Relaxed structures from a DFT study of Co on Al's site at the threading edge (a-type) dislocation in AlN (P63mc)

They can include metastable forms and reference structures, such as a clean host or a free molecule. Learned potentials proposed many of the starting structures, and made any amorphous part.

The defect in the dipole's cell (Al339CoN340, net moment 4 μB), relaxed in r2SCAN:
680
Lattice="26.4386 0 -0.0002 1.6211 26.9622 -0.0001 0 0 9.9566" pbc="T T T"
Al 22.19 16.18 0.001
Al 20.935 19.074 0.021
Al 23.454 19.052 0.023
Al 20.36 21.906 0.015
Al 23.945 21.871 0.007
N 8.981 9.061 1.821
N 18.918 0.209 1.899
N 22.187 0.181 1.898
N 15.621 0.346 1.899
N 25.48 0.263 1.898
N 2.367 0.42 1.897
N 12.298 0.54 1.9
N 5.695 0.586 1.899
N 8.996 0.648 1.901
N 20.568 2.833 1.894
N 23.808 2.845 1.894
N 0.641 2.94 1.896
N 17.322 2.906 1.896
N 3.958 3.102 1.898
N 14.032 3.062 1.899
N 7.322 3.301 1.901
N 10.679 3.28 1.901
N 19.006 5.523 1.892
N 22.189 5.487 1.89
N 25.381 5.531 1.892
N 15.801 5.636 1.897
N 2.167 5.654 1.897
N 12.527 5.844 1.905
N 5.463 5.869 1.905
N 8.984 6.245 1.931
N 20.658 8.19 1.882
N 23.725 8.19 1.882
N 17.613 8.285 1.883
N 26.779 8.288 1.882
N 3.335 8.477 1.879
N 14.625 8.466 1.881
N 11.752 8.739 1.858
N 6.205 8.763 1.856
N 22.192 10.883 1.873
N 25.177 10.949 1.874
N 19.209 10.954 1.875
N 1.681 11.142 1.877
N 16.271 11.144 1.878
N 4.585 11.387 1.871
N 13.368 11.377 1.872
N 7.483 11.628 1.858
N 10.477 11.622 1.858
N 20.716 13.605 1.861
N 23.666 13.598 1.861
N 17.809 13.82 1.875
N 26.578 13.807 1.873
N 3.05 14.044 1.876
N 14.899 14.046 1.877
N 5.981 14.248 1.871
N 11.973 14.246 1.872
N 8.979 14.317 1.869
N 22.191 16.223 1.853
N 19.335 16.479 1.866
N 25.05 16.454 1.862
N 1.508 16.706 1.877
N 16.436 16.721 1.878
N 4.457 16.892 1.877
N 13.491 16.899 1.878
N 7.463 16.99 1.877
N 10.489 16.992 1.877
N 20.905 19.148 1.872
N 23.484 19.128 1.873
N 18.077 19.376 1.875
N 26.297 19.35 1.871
N 2.832 19.522 1.88
N 15.105 19.543 1.882
N 5.887 19.634 1.882
N 12.059 19.646 1.883
N 8.975 19.677 1.883
N 23.934 21.84 1.903
N 20.391 21.864 1.901
N 27.317 22.047 1.898
N 17.031 22.09 1.899
N 4.151 22.209 1.893
N 13.781 22.246 1.893
N 7.373 22.304 1.891
N 10.575 22.318 1.891
N 22.168 24.475 1.903
N 25.494 24.543 1.902
N 18.842 24.592 1.902
N 2.396 24.716 1.897
N 15.515 24.791 1.898
N 5.704 24.872 1.895
N 12.233 24.928 1.897
N 8.976 24.955 1.896
Al 22.188 17.963 2.443
Al 22.192 20.67 2.38
Al 25.717 21.082 2.449
Al 18.933 2.016 2.474
Al 22.188 1.986 2.474
Al 25.46 2.063 2.475
Al 2.328 2.215 2.476
Al 15.651 2.151 2.475
Al 12.326 2.349 2.476
Al 5.668 2.392 2.475
Al 8.997 2.466 2.475
Al 20.589 4.631 2.476
Al 23.793 4.642 2.476
Al 0.58 4.734 2.477
Al 17.38 4.704 2.477
Al 3.854 4.892 2.48
Al 14.128 4.857 2.479
Al 7.221 5.097 2.497
Al 10.787 5.073 2.502
Al 19.104 7.319 2.479
Al 22.192 7.282 2.478
Al 25.284 7.326 2.479
Al 1.91 7.446 2.482
Al 16.05 7.431 2.482
Al 4.902 7.635 2.484
Al 13.061 7.615 2.484
Al 7.719 7.94 2.492
Al 10.23 7.92 2.49
Al 20.681 9.979 2.478
Al 23.703 9.979 2.477
Al 17.684 10.08 2.479
Al 26.705 10.082 2.478
Al 3.216 10.276 2.477
Al 14.739 10.267 2.477
Al 6.114 10.537 2.474
Al 11.84 10.52 2.473
Al 8.979 10.761 2.472
Al 19.208 12.736 2.475
Al 22.19 12.659 2.473
Al 25.175 12.73 2.475
Al 1.665 12.938 2.475
Al 16.286 12.943 2.475
Al 4.576 13.175 2.475
Al 13.376 13.169 2.475
Al 7.496 13.379 2.477
Al 10.46 13.375 2.477
Al 20.698 15.366 2.471
Al 23.68 15.357 2.47
Al 17.814 15.614 2.474
Al 26.571 15.597 2.473
Al 3.038 15.837 2.476
Al 14.909 15.842 2.476
Al 5.984 16.023 2.477
Al 11.967 16.023 2.477
Al 8.977 16.088 2.477
Al 24.96 18.234 2.469
Al 19.422 18.265 2.473
Al 1.399 18.499 2.476
Al 16.539 18.517 2.477
Al 4.39 18.678 2.476
Al 13.553 18.686 2.477
Al 7.442 18.772 2.475
Al 10.509 18.774 2.476
Al 18.625 21.116 2.452
Al 2.57 21.294 2.467
Al 15.353 21.319 2.468
Al 5.789 21.416 2.472
Al 12.155 21.43 2.472
Al 8.976 21.462 2.473
Al 23.843 23.638 2.465
Al 20.485 23.661 2.465
Al 27.208 23.832 2.47
Al 17.132 23.88 2.471
Al 4.086 23.995 2.472
Al 13.842 24.037 2.473
Al 7.356 24.094 2.473
Al 10.596 24.11 2.473
Al 22.169 26.294 2.471
Al 18.868 26.402 2.472
Al 25.468 26.35 2.472
Al 2.357 26.509 2.474
Al 15.546 26.593 2.473
Al 5.682 26.668 2.473
Al 12.248 26.731 2.473
Al 8.976 26.757 2.473
N 7.689 7.846 4.344
N 10.263 7.831 4.344
N 8.978 10.731 4.33
N 20.685 15.336 4.34
N 23.691 15.328 4.339
N 22.186 17.902 4.299
N 24.961 18.193 4.346
N 18.931 2.035 4.386
N 22.189 2.006 4.385
N 25.461 2.088 4.384
N 2.33 2.244 4.386
N 15.648 2.174 4.387
N 5.672 2.419 4.391
N 12.32 2.375 4.391
N 8.996 2.489 4.392
N 20.591 4.643 4.38
N 17.383 4.717 4.382
N 23.792 4.656 4.38
N 0.576 4.751 4.381
N 3.849 4.913 4.386
N 14.132 4.875 4.387
N 7.234 5.127 4.394
N 10.766 5.107 4.394
N 19.109 7.316 4.371
N 22.192 7.283 4.371
N 25.279 7.326 4.371
N 1.895 7.438 4.369
N 16.064 7.42 4.37
N 4.87 7.609 4.363
N 13.092 7.588 4.364
N 20.679 9.969 4.365
N 23.705 9.97 4.365
N 17.678 10.063 4.366
N 26.711 10.067 4.366
N 14.734 10.245 4.367
N 3.221 10.255 4.366
N 6.118 10.508 4.355
N 11.836 10.49 4.356
N 22.189 12.644 4.357
N 19.195 12.715 4.36
N 25.188 12.711 4.359
N 1.68 12.916 4.365
N 16.271 12.919 4.366
N 13.362 13.146 4.364
N 4.59 13.154 4.363
N 7.503 13.359 4.353
N 10.452 13.355 4.354
N 17.802 15.589 4.361
N 26.584 15.572 4.359
N 3.048 15.819 4.366
N 14.9 15.822 4.367
N 5.991 16.01 4.364
N 11.96 16.008 4.364
N 8.977 16.077 4.363
N 19.424 18.228 4.354
N 1.389 18.484 4.371
N 16.549 18.501 4.372
N 4.386 18.672 4.373
N 13.557 18.678 4.373
N 7.441 18.77 4.372
N 10.509 18.772 4.372
N 22.185 20.729 4.404
N 18.636 21.122 4.393
N 25.701 21.088 4.394
N 2.559 21.305 4.386
N 15.363 21.327 4.387
N 5.785 21.428 4.382
N 12.16 21.439 4.382
N 8.977 21.473 4.38
N 20.483 23.687 4.391
N 23.842 23.661 4.392
N 17.13 23.903 4.388
N 27.207 23.857 4.387
N 4.086 24.02 4.385
N 7.357 24.115 4.384
N 10.597 24.128 4.384
N 13.842 24.057 4.386
N 22.168 26.315 4.39
N 18.864 26.426 4.389
N 25.47 26.375 4.388
N 2.359 26.539 4.386
N 15.541 26.619 4.389
N 5.685 26.697 4.387
N 8.978 26.781 4.387
N 12.246 26.754 4.388
Al 12.538 5.85 4.94
Al 5.448 5.878 4.939
Al 8.979 6.302 4.862
Al 8.98 9.001 4.942
Al 22.19 16.198 4.93
Al 18.916 0.232 4.963
Al 22.189 0.205 4.963
Al 25.483 0.292 4.962
Al 15.617 0.372 4.962
Al 2.369 0.451 4.963
Al 5.697 0.611 4.961
Al 12.294 0.564 4.961
Al 8.995 0.669 4.96
Al 17.322 2.926 4.962
Al 20.569 2.852 4.962
Al 23.809 2.866 4.962
Al 0.641 2.965 4.961
Al 3.957 3.128 4.959
Al 14.031 3.085 4.959
Al 7.322 3.326 4.953
Al 10.677 3.307 4.953
Al 19.01 5.532 4.961
Al 22.19 5.498 4.962
Al 25.377 5.543 4.96
Al 15.811 5.645 4.957
Al 2.157 5.666 4.956
Al 20.659 8.187 4.964
Al 23.725 8.188 4.964
Al 17.616 8.277 4.965
Al 26.776 8.282 4.964
Al 14.631 8.449 4.965
Al 3.328 8.461 4.964
Al 6.21 8.726 4.956
Al 11.748 8.703 4.956
Al 19.202 10.939 4.966
Al 22.191 10.872 4.965
Al 25.184 10.936 4.965
Al 1.691 11.123 4.965
Al 16.261 11.123 4.965
Al 4.597 11.364 4.963
Al 13.356 11.353 4.963
Al 7.494 11.598 4.961
Al 10.465 11.592 4.961
Al 20.708 13.586 4.966
Al 23.673 13.579 4.966
Al 17.795 13.797 4.964
Al 26.592 13.784 4.963
Al 3.065 14.022 4.964
Al 14.884 14.023 4.965
Al 5.994 14.228 4.965
Al 11.96 14.226 4.965
Al 8.978 14.301 4.964
Al 19.331 16.445 4.963
Al 25.054 16.421 4.963
Al 1.512 16.685 4.966
Al 16.431 16.698 4.967
Al 4.463 16.878 4.968
Al 13.485 16.883 4.969
Al 7.465 16.981 4.967
Al 10.487 16.982 4.967
Al 23.444 19.026 4.96
Al 20.952 19.053 4.971
Al 18.114 19.349 4.98
Al 26.258 19.323 4.979
Al 2.815 19.513 4.972
Al 15.121 19.532 4.972
Al 5.882 19.633 4.969
Al 12.064 19.643 4.969
Al 8.975 19.678 4.968
Al 20.372 21.894 4.994
Al 23.941 21.861 4.985
Al 17.036 22.106 4.969
Al 27.31 22.066 4.968
Al 4.147 22.226 4.967
Al 7.373 22.318 4.966
Al 10.577 22.33 4.966
Al 13.785 22.259 4.966
Al 22.167 24.497 4.965
Al 18.836 24.617 4.965
Al 25.497 24.569 4.965
Al 2.398 24.744 4.965
Al 15.512 24.814 4.964
Al 5.706 24.897 4.964
Al 12.232 24.947 4.963
Al 8.977 24.975 4.963
N 11.752 8.739 6.836
N 6.205 8.763 6.834
N 8.981 9.061 6.8
N 4.585 11.387 6.85
N 7.484 11.628 6.836
N 10.477 11.622 6.836
N 20.714 13.6 6.843
N 23.67 13.591 6.842
N 5.981 14.248 6.849
N 11.973 14.246 6.85
N 8.979 14.317 6.848
N 22.194 16.17 6.778
N 25.048 16.449 6.842
N 19.339 16.474 6.844
N 20.931 19.183 6.825
N 23.464 19.153 6.808
N 18.918 0.209 6.877
N 22.187 0.18 6.876
N 15.621 0.346 6.878
N 25.48 0.263 6.876
N 2.367 0.42 6.875
N 12.298 0.539 6.878
N 5.695 0.586 6.877
N 8.996 0.648 6.879
N 20.568 2.833 6.873
N 23.808 2.845 6.873
N 0.641 2.94 6.874
N 17.322 2.906 6.874
N 3.958 3.102 6.876
N 14.032 3.062 6.877
N 7.322 3.301 6.88
N 10.679 3.279 6.88
N 19.006 5.522 6.87
N 22.189 5.487 6.869
N 25.381 5.531 6.87
N 15.801 5.636 6.875
N 2.168 5.654 6.875
N 12.526 5.844 6.884
N 5.463 5.869 6.884
N 8.984 6.245 6.91
N 20.658 8.189 6.86
N 23.726 8.189 6.86
N 17.613 8.284 6.861
N 26.779 8.287 6.861
N 3.335 8.477 6.858
N 14.625 8.466 6.859
N 22.192 10.881 6.851
N 25.178 10.947 6.852
N 19.209 10.952 6.853
N 1.681 11.142 6.855
N 16.271 11.144 6.856
N 13.368 11.377 6.851
N 17.809 13.82 6.853
N 26.578 13.807 6.852
N 3.05 14.044 6.854
N 14.899 14.046 6.855
N 1.507 16.705 6.854
N 16.438 16.72 6.856
N 4.457 16.892 6.855
N 13.492 16.899 6.856
N 7.463 16.99 6.855
N 10.49 16.992 6.855
N 26.274 19.341 6.859
N 18.101 19.368 6.86
N 2.824 19.52 6.86
N 15.113 19.541 6.861
N 5.885 19.633 6.861
N 12.061 19.645 6.861
N 8.975 19.677 6.861
N 23.938 21.835 6.884
N 20.381 21.866 6.883
N 27.316 22.044 6.875
N 17.032 22.087 6.877
N 4.15 22.208 6.871
N 13.782 22.245 6.872
N 7.373 22.303 6.869
N 10.575 22.318 6.87
N 22.167 24.473 6.881
N 25.494 24.541 6.88
N 18.841 24.593 6.881
N 2.396 24.715 6.875
N 15.515 24.79 6.877
N 5.704 24.872 6.874
N 12.233 24.927 6.875
N 8.976 24.955 6.874
Al 22.207 20.636 7.348
Al 24.912 18.228 7.446
Al 19.47 18.259 7.447
Al 18.629 21.116 7.429
Al 25.716 21.08 7.429
Al 2.569 21.293 7.446
Al 15.355 21.318 7.447
Al 5.788 21.416 7.45
Al 23.842 23.636 7.442
Al 20.483 23.661 7.441
Al 27.208 23.83 7.448
Al 17.132 23.879 7.448
Al 22.169 26.293 7.449
Al 18.868 26.403 7.45
Al 18.933 2.016 7.452
Al 22.188 1.986 7.452
Al 25.46 2.063 7.453
Al 2.328 2.215 7.454
Al 15.651 2.151 7.453
Al 12.326 2.349 7.454
Al 5.668 2.392 7.454
Al 8.997 2.466 7.454
Al 20.589 4.631 7.454
Al 23.793 4.642 7.454
Al 0.58 4.733 7.456
Al 17.38 4.704 7.455
Al 3.854 4.892 7.458
Al 14.128 4.857 7.458
Al 7.221 5.097 7.475
Al 10.787 5.073 7.48
Al 19.104 7.318 7.458
Al 22.192 7.282 7.457
Al 25.284 7.326 7.458
Al 1.91 7.446 7.46
Al 16.049 7.431 7.46
Al 4.903 7.635 7.462
Al 13.061 7.615 7.462
Al 7.719 7.94 7.47
Al 10.23 7.92 7.468
Al 20.681 9.978 7.456
Al 23.703 9.978 7.455
Al 17.683 10.079 7.457
Al 26.706 10.08 7.457
Al 3.216 10.275 7.455
Al 14.739 10.267 7.456
Al 6.115 10.537 7.452
Al 11.84 10.52 7.452
Al 8.979 10.761 7.45
Al 19.206 12.733 7.454
Al 22.19 12.657 7.451
Al 25.178 12.727 7.453
Al 1.665 12.938 7.454
Al 16.286 12.943 7.454
Al 4.576 13.175 7.453
Al 13.376 13.169 7.453
Al 7.496 13.379 7.455
Al 10.46 13.375 7.455
Al 20.695 15.362 7.45
Al 23.686 15.35 7.451
Al 17.816 15.615 7.452
Al 26.571 15.598 7.451
Al 3.037 15.837 7.454
Al 14.911 15.842 7.454
Al 5.984 16.023 7.455
Al 11.967 16.023 7.456
Al 8.977 16.088 7.455
Co 22.187 17.875 7.505
Al 1.386 18.496 7.453
Al 16.553 18.515 7.454
Al 4.386 18.677 7.454
Al 13.558 18.686 7.454
Al 7.441 18.772 7.454
Al 10.51 18.774 7.454
Al 12.156 21.43 7.451
Al 8.976 21.462 7.451
Al 4.085 23.994 7.45
Al 13.842 24.037 7.451
Al 7.356 24.093 7.451
Al 10.596 24.109 7.452
Al 25.468 26.349 7.45
Al 2.357 26.508 7.452
Al 15.546 26.593 7.451
Al 5.682 26.668 7.451
Al 12.248 26.731 7.452
Al 8.976 26.756 7.452
N 19.109 7.316 9.35
N 22.192 7.283 9.35
N 25.279 7.326 9.349
N 1.895 7.438 9.348
N 16.064 7.421 9.349
N 4.87 7.609 9.342
N 13.092 7.589 9.343
N 7.689 7.846 9.322
N 10.262 7.831 9.322
N 20.678 9.969 9.343
N 23.705 9.97 9.343
N 17.678 10.063 9.345
N 26.711 10.067 9.344
N 14.734 10.246 9.345
N 3.221 10.255 9.344
N 6.118 10.508 9.333
N 11.836 10.49 9.334
N 8.978 10.731 9.308
N 22.189 12.643 9.335
N 19.194 12.715 9.338
N 25.189 12.711 9.337
N 1.679 12.917 9.343
N 16.271 12.92 9.344
N 13.362 13.146 9.342
N 4.59 13.154 9.341
N 7.503 13.359 9.331
N 10.452 13.355 9.332
N 20.692 15.339 9.324
N 23.683 15.33 9.324
N 17.806 15.592 9.34
N 26.579 15.576 9.338
N 3.046 15.818 9.345
N 14.901 15.822 9.346
N 5.991 16.01 9.342
N 11.96 16.008 9.343
N 8.976 16.077 9.341
N 19.43 18.236 9.328
N 24.948 18.205 9.324
N 1.389 18.482 9.347
N 16.548 18.499 9.348
N 18.931 2.036 9.364
N 22.189 2.007 9.363
N 25.461 2.088 9.363
N 2.33 2.244 9.364
N 15.648 2.175 9.366
N 5.672 2.419 9.369
N 12.319 2.375 9.37
N 8.996 2.489 9.37
N 20.591 4.644 9.358
N 17.383 4.717 9.36
N 23.792 4.657 9.358
N 0.576 4.751 9.36
N 3.849 4.913 9.365
N 14.132 4.875 9.365
N 7.234 5.127 9.372
N 10.766 5.107 9.372
N 22.185 17.903 9.378
N 4.386 18.672 9.35
N 13.557 18.678 9.351
N 7.441 18.77 9.35
N 10.509 18.771 9.35
N 22.202 20.708 9.402
N 18.637 21.124 9.374
N 25.701 21.092 9.374
N 2.559 21.305 9.365
N 15.364 21.327 9.365
N 5.785 21.428 9.36
N 12.16 21.439 9.36
N 8.977 21.473 9.358
N 20.483 23.691 9.368
N 23.841 23.665 9.368
N 17.13 23.904 9.366
N 27.207 23.858 9.365
N 4.086 24.02 9.363
N 7.357 24.115 9.362
N 10.597 24.128 9.362
N 13.842 24.057 9.364
N 22.168 26.316 9.368
N 18.864 26.428 9.367
N 25.47 26.376 9.366
N 2.36 26.539 9.364
N 15.541 26.62 9.367
N 5.685 26.697 9.365
N 8.978 26.781 9.365
N 12.246 26.754 9.366
Al 8.979 6.302 9.84
Al 18.916 0.233 9.941
Al 22.189 0.205 9.941
Al 25.484 0.292 9.941
Al 15.616 0.373 9.94
Al 2.37 0.451 9.941
Al 5.697 0.611 9.939
Al 12.294 0.564 9.939
Al 8.995 0.669 9.938
Al 17.322 2.926 9.94
Al 20.569 2.852 9.941
Al 23.81 2.867 9.94
Al 0.641 2.965 9.939
Al 3.957 3.128 9.937
Al 14.031 3.085 9.937
Al 7.322 3.326 9.931
Al 10.677 3.307 9.931
Al 19.01 5.532 9.939
Al 22.19 5.498 9.94
Al 25.377 5.543 9.938
Al 15.811 5.645 9.935
Al 2.157 5.666 9.934
Al 12.538 5.85 9.918
Al 5.448 5.878 9.917
Al 20.659 8.187 9.943
Al 23.725 8.188 9.942
Al 17.615 8.277 9.943
Al 26.776 8.282 9.943
Al 14.631 8.449 9.943
Al 3.328 8.462 9.943
Al 6.21 8.726 9.934
Al 11.748 8.703 9.934
Al 8.98 9.001 9.92
Al 19.201 10.939 9.944
Al 22.191 10.871 9.944
Al 25.184 10.936 9.944
Al 1.691 11.123 9.943
Al 16.261 11.124 9.943
Al 4.597 11.364 9.941
Al 13.356 11.353 9.942
Al 7.494 11.598 9.939
Al 10.465 11.592 9.939
Al 20.708 13.583 9.942
Al 23.674 13.576 9.942
Al 17.795 13.798 9.942
Al 26.591 13.787 9.942
Al 3.065 14.022 9.943
Al 14.884 14.023 9.943
Al 5.994 14.228 9.943
Al 11.96 14.226 9.944
Al 8.978 14.301 9.942
Al 25.049 16.429 9.939
Al 19.335 16.453 9.94
Al 1.511 16.685 9.945
Al 16.432 16.698 9.945
Al 4.462 16.878 9.946
Al 13.485 16.883 9.947
Al 7.465 16.981 9.945
Al 10.487 16.982 9.945
Al 18.109 19.35 9.95
Al 26.262 19.325 9.948
Al 2.815 19.513 9.949
Al 15.12 19.531 9.949
Al 5.882 19.633 9.947
Al 12.064 19.643 9.947
Al 8.975 19.678 9.946
Al 17.034 22.108 9.948
Al 27.311 22.068 9.948
Al 4.147 22.226 9.945
Al 7.373 22.318 9.944
Al 10.576 22.33 9.944
Al 13.785 22.259 9.945
Al 22.167 24.5 9.943
Al 18.834 24.62 9.943
Al 25.498 24.571 9.943
Al 2.398 24.745 9.943
Al 15.511 24.814 9.942
Al 5.706 24.897 9.942
Al 12.232 24.947 9.942
Al 8.977 24.975 9.942
